{"compound": "monoclinic Al1 O4 Ta1(001) slab", "space_group": "C2/m, No. 12", "system": "18.6 Å film", "method": "TPSS", "CBM depth below vacuum [eV]": 3.0}
{"compound": "Cl2 Hf1 N2 Sn1", "system": "two-dimensional structure", "method": "GGA-PBEsol", "CBM depth below vacuum [eV]": 5.5}
{"compound": "tetragonal B2 Co1 V1(100) slab", "space_group": "I4̄m2, No. 119", "system": "5.9 Å film", "method": "GGA-PBEsol", "⟨d_NN⟩ [angstrom]": 1.928, "film thickness (nucleus to nucleus) [angstrom]": 4.495, "minimum interatomic distance [angstrom]": 1.737}
{"compound": "MgScB4", "space_group": "Pmmm", "system": "neutral Mg vacancy, 24-atom cell", "method": "GGA-PBE", "electronic density of states near the Fermi level (within about 0.4 eV) [states/eV per atom]": 0.203}
{"compound": "orthorhombic ordered Ge₁.₅Si₁.₅N₄", "space_group": "Imm2, No. 44", "system": "Si-site Al (Al_Si) (6-fold site), 1 in 6", "method": "LDA", "remark": "doubtful: it includes the strain energy of another functional's geometry", "substitutional energy [eV]": 1.2}
{"compound": "cubic Cd1 O1(001) slab", "space_group": "Fm3̄m, No. 225", "system": "16.3 Å film", "expt.": "Cd1 O1 (Fm-3m): mean surface energy = 0.5 J/m² (rough surface enthalpy from heat of dissolution of powder, heat of solution calorimetry)", "method": "WC", "remark": "doubtful: it includes the strain energy of another functional's geometry", "surface energy per unit area [J/m^2]": 0.6}
{"compound": "orthorhombic C1 Hf1 N3 Zr3", "space_group": "Pmmm, No. 47", "system": "Hf-site Ti (Ti_Hf), 1 in 4", "method": "r²SCAN", "remark": "doubtful", "substitutional energy [eV]": 0.5}
{"compound": "trigonal Cd2 Mg2 S1 Se5 Zn2", "space_group": "P3m1, No. 156", "method": "r²SCAN+rVV10", "formation energy per atom [eV per atom]": -1.0}